Formula  Symmetry  System  Method  Remark  Result
single Cd impurity atom in fluorosilicate glass (FSG) (SiOF) with 7% F  -  q = +1, midgap Fermi level, mean over the most stable site in each supercell  r2SCAN+rVV10 on r2SCAN geometries  not checked against measurements; the glass is a bond-switching model  E_sol vs. bulk Cd 1.57 eV; solution energy (atomic Cd reference) 0.24 eV
a-Ta2O5  -  reaction Ta-O + H2O → Ta-OH + H-O of one molecule with one Ta-O bond, one site chosen for a low-lying TS, d(Ta–O) = 2.06 Å, ∠Ta–O–Ta = 139°, 5 O on the attacked Ta, 2 Ta on the leaving O  transition-state theory on r2SCAN+rVV10  not checked against measurements; a learned potential made the glass; other bonds change too; the search is unsure in glasses with a metal; the attacked bond doesn't fully break; no tunnelling or back reaction  log10 of the number of reactions per bond per second at 400 °C when equilibrated with the gas at 1 bar 8.1; log10 of the number of reactions per bond per second at 900 °C when equilibrated with the gas at 1 bar 6.8
ZnInGaO4  R3m  Fe on Zn's site, ordered model, charge +1, 5 unpaired electrons, no free-carrier scattering, 1e20 defects/cm³, averaged over directions  HSE06 (partly with r2SCAN force constants) + T-matrix and Boltzmann transport  the same calculation in r2SCAN missed its lab check on dopants that give free carriers; the defect's scattering is probably a little low; leaves out scattering by the defect's spin or reorientation; the real, disordered material conducts heat much less well  lattice thermal conductivity at 300 K with a boundary scattering length of 20 nm 5.63 W/(m K); lattice thermal conductivity at 300 K with a boundary scattering length of 100 nm 10.1 W/(m K); lattice thermal conductivity at 300 K with a boundary scattering length of 1000 nm 17.3 W/(m K)
rearranged form of bare monoclinic HfO2(001), after replacing 2.8 O per nm² by S  -  lateral cell area of 1.05 nm²  RPBE//r2SCAN+rVV10  -  shift of the vacuum level from the unmodified surface, relative to the potential deep in the slab 0.54 eV
anatase polymorph of TiO2 with 1 Nd and 1 Ta incorporated substitutionally at Ti sites for every 8 formula units  -  lowest-energy configuration found, relaxed to zero stress, space group P1, parent anatase axes with a ≤ b, single domain at 0 K and constant strain  r2SCAN+rVV10 with PBEsol's Born charges and ε∞  this method missed its lab check; the cell is polar, so this may be a frozen ferroelectric's response  smallest principal static dielectric constant εs,min 23.3; middle principal value of the diagonalised static permittivity tensor 45.7; largest eigenvalue of the static dielectric tensor 65.3
amorphous In-Ga-Zn oxide (In:Ga:Zn = 3:1:2)  -  Ga atom (neighbours O at 1.85, 1.87 and 1.89 Å; nearest metal Zn at 2.89 Å; 1.78 Å from the defect) with the most spin in its sphere at an O vacancy holding one H (charge 0; as H on metal; the missing O was bonded to 3 In and 1 Ga; nearest metals Zn at 1.7 Å, Ga at 1.8 Å, In at 2.5 Å, Zn at 2.9 Å and Zn at 3.5 Å)  LAK on r2SCAN geometries  not checked against measurements; a learned potential made the glass; the isotropic part lacks core polarization; this form is never the stable one in HSE06  a_iso for ⁶⁹Ga 1592 MHz; principal value of A(⁶⁹Ga) with the smallest magnitude 1525 MHz; principal ⁶⁹Ga hyperfine coupling constant of intermediate magnitude 1527 MHz; largest-magnitude principal component of the gallium-69 hyperfine interaction 1726 MHz
α-cristobalite SiO2(101) surface with 4.9 Si-CH3 groups per nm²  -  surface Si atom (bonded to 3 O, and to Cl of the adsorbate; 2.3 Å below the adsorbate-free surface's top heavy atom) beside reacted Cl2 (split into CH3Cl (with CH3 from the slab, with no bond to the surface) and Cl (on Si)), surface coverage 0.61 nm⁻²  r2SCAN on r2SCAN+rVV10 geometries  other products may be lower  initial-state Bader charge of Si (no core hole) 3.17 e; Bader atomic charge q(Si) in the core-hole final state, hole charge counted 3.25 e
Si–O bond cleavage in Si(OSiH3)2F-OSiH3 (a cluster model of SiO2) by HCl in aqueous solution  -  3 additional explicit water molecules, 1 M preassociated etchant, direct pathway without an adduct, not the lowest pathway found  PBE0-D3(BJ)/SMD//B3LYP-D4  this method missed its lab check  ΔG‡ at 25 °C (maximum rise in G from the reactants or any prior minimum) 98.6 kJ/mol
wurtzite AlN  P63mc  Mn migration by the interstitial mechanism, path: the lowest for long-range travel within one plane, charge +2  PBEsol  the supercell may bias an open shell's anisotropy; not checked against measurements  rate of change of the diffusion barrier with equibiaxial tensile strain in the (001) plane 87 meV/%; minimum strain derivative of the migration barrier over orientations, uniaxial stress along [100] (tensile strain positive) 28 meV/%; largest (most positive) strain coefficient of the migration energy among orientations, under uniaxial tension along [100] 35 meV/%
a-In–Ga–Zn–O with cation ratio In:Ga:Zn = 3:1:1  -  O atom (bonded to 4 In; 3.00 Å from the defect) at an O vacancy holding two H (charge 0; as two H on metals; the missing O was bonded to 2 In and 2 Zn; nearest metals Zn at 1.9 Å, In at 2.2 Å, Zn at 2.5 Å, In at 2.5 Å and Zn at 3.0 Å)  r2SCAN  such values missed their lab check; a learned potential made the glass  ¹⁷O NMR quadrupolar coupling parameter C_Q 1.54 MHz; asymmetry ηQ of the quadrupole coupling tensor 0.39
shorted capacitor of wurtzite Al0.67Sc0.33N (0001) on Pt(111) and under Ti-ended TiN(111)  -  8 cation planes thick, ordered alloy with zigzag chains of the rarer cation, fcc Pt and rock-salt TiN strained to fit the film, abrupt single-domain model, polarized toward the top interface  RPBE on r2SCAN+rVV10 geometries  the same calculation in HSE06 missed its lab check; the top electrode is strained by up to 5.6%  EC − EF at the interface that the polarisation points away from 1.67 eV; electron SBH at the interface on the head side of the polarization vector 1.55 eV; hole barrier Φh at the interface with negative bound polarization charge 1.29 eV; hole Schottky barrier height with polarization pointing toward the interface 1.41 eV
Li atom dissolved interstitially in amorphous Al2SiO5  -  +1 charge state, average over supercells  r2SCAN  not checked against measurements; a learned potential made the glass  migration energy barrier to a distance of 10 Å, referenced to the lowest site 1.45 eV
gaseous CoH(CO)  -  name: carbonylhydridocobalt  PBE0-D3(BJ)//ωB97X-D3(BJ)  not checked against measurements; the double hybrid and the other functionals disagree  EA_ad 1.06 eV; anion vertical detachment energy 1.25 eV
a 2-atom Ta cluster on monolayer MoS2  -  unreacted with the surface  r2SCAN+rVV10  this method missed its lab check; a much lower form may have been missed; rests on an intact structure that is metastable against reacting with the surface; the heaped form may be barely stable, or a saddle  energy of the heaped or upright form less the flat-lying form 1.35 eV
EtCOOH adsorbed on Si(100)-(2×1), with one H on each dimer atom  -  coverage 0.85 per nm², intact  HSE06-D3//r2SCAN+rVV10  not checked against measurements; at best metastable, as a reacted form is lower in r2SCAN+rVV10  binding energy to the surface (negative if bound) -0.39 eV
gaseous GeCl3(OSiMe3)  -  name: trichloro(trimethylsiloxy)germane  ωB97X-D3(BJ)  -  ZPE correction 3.297 eV
hcp Ru  P63/mmc  Nb on Ru's site  PBEsol  this method missed its lab check  change in defect formation energy at -1.5% volumetric strain under hydrostatic deformation 125 meV; change in defect formation energy at +1.5% volumetric strain under hydrostatic deformation -122 meV; formation energy relative to the unstrained crystal at -2% biaxial strain in the (001) plane 213 meV; formation energy relative to the unstrained crystal at +2% biaxial strain in the (001) plane -201 meV; ΔE^f (σ ∥ [100], ε = -1%) 37 meV; ΔE^f (σ ∥ [100], ε = +1%) -38 meV
amorphous Ga-Zn oxide (Ga:Zn = 2:1)  -  Ga atom (neighbours O at 1.82, 1.84, 1.86 and 1.90 Å; nearest metal Zn at 2.82 Å; 3.23 Å from the defect) at an O vacancy (charge +1; the missing O was bonded to 2 Ga and 1 Zn; nearest metals Zn at 1.6 Å, Ga at 1.7 Å, Ga at 2.7 Å, Ga at 3.2 Å and Ga at 3.5 Å)  LAK on r2SCAN geometries  not checked against measurements; a learned potential made the glass; the isotropic part lacks core polarization; this form is never the stable one in HSE06  a_iso for ⁶⁹Ga -31.9 MHz; principal value of A(⁶⁹Ga) with the smallest magnitude -30.8 MHz; principal ⁶⁹Ga hyperfine coupling constant of intermediate magnitude -31.6 MHz; largest-magnitude principal component of the gallium-69 hyperfine interaction -33.2 MHz
TiN(111), with a full layer of O in the places of the next N, and H on one O in three  -  reaction O-H* + MoO2Cl2 → O-MoO2Cl* + HCl (first ligand exchange), 0.93 nm² cell  RPBE//r2SCAN+rVV10  not checked against measurements  energy change on going from the separated reactants to the separated products 0.69 eV; ΔE_rxn from the separated reactants to the separated products, at the most favourable site found 0.39 eV; reaction energy to the adsorbed product state, referenced to the separated reactants, before desorption 0.62 eV; ΔE_des of the gaseous product 0.07 eV
SiF3-CH(SiH3)2 in water  -  initial state, bond at the dash not yet attacked  ωB97M-V/SMD//B3LYP-D4  -  Wiberg bond index of the Si–C bond to the leaving group 0.82; partial charge on the central Si from IAO population analysis 2.03 e; q_IAO(leaving C) -1.34 e; E(HOMO) -11.212 eV; orbital energy of the possibly diffuse LUMO 0.813 eV
anatase-type TiO2 containing 1 interstitial H and 1 Ti-site Ga for every 8 formula units  -  lowest-energy configuration found, relaxed to zero stress, space group P1, parent anatase axes with a ≤ b, single domain at 0 K and constant strain  r2SCAN+rVV10 with PBEsol's Born charges and ε∞  this method missed its lab check  mean zero-frequency dielectric permittivity ε(0) 42.2; total (electronic + ionic) dielectric constant along a 49.4; static relative permittivity along the b axis 53.6; static permittivity parallel to the c axis 23.7
diamond-cubic Ge  Fd-3m  vacancy of Ge next to interstitial H, net spin 1 μB at charge -2 and 0 μB at charge -3  DD-r2SCAN  less sure for a partly filled level; such values missed their lab check  photon energy of vertical emission on electron capture at charge -2, if radiative 0.06 eV; vertical absorption energy for exciting an electron from the defect at charge -3 to the conduction band 0.16 eV; classical (Franck-Condon) emission energy for radiative hole capture at charge -3 0.54 eV; vertical photoionisation energy for hole release from charge state -2 0.64 eV
gas-phase reaction Cu(acac)(CNMe) → Cu(acac) + CNMe  -  CNMe: methyl isocyanide, acac: acetylacetonato  a collision-limit estimate on ωB97M-V//PBE0-D3(BJ)  not checked against measurements  log10 of an upper bound on the high-pressure rate constant in s⁻¹ at 200 °C 0.1; log10 of an upper bound on the high-pressure rate constant in s⁻¹ at 300 °C 3.2; log10 of an upper bound on the high-pressure rate constant in s⁻¹ at 400 °C 5.4
wurtzite gallium(III) nitride  -  P_N–Vac_Ga, energetically preferred configuration in each charge state  HSE06  not checked against measurements  ΔEf (q = -3, EF = E_VBM) at a hydrostatic volume change ΔV/V0 = -1.5% 225 meV; ΔEf (q = -3, EF = E_VBM) at a hydrostatic volume change ΔV/V0 = +1.5% -238 meV; change in defect formation energy at -2% biaxial strain in the (001) plane for charge state -3, with the Fermi level at the VBM 187 meV; change in defect formation energy at +2% biaxial strain in the (001) plane for charge state -3, with the Fermi level at the VBM -777 meV; change in defect formation energy at -1% strain under uniaxial stress along [100] for charge state -3, most favorable orientation, Fermi level at the VBM -80 meV; change in defect formation energy at +1% strain under uniaxial stress along [100] for charge state -3, most favorable orientation, Fermi level at the VBM -181 meV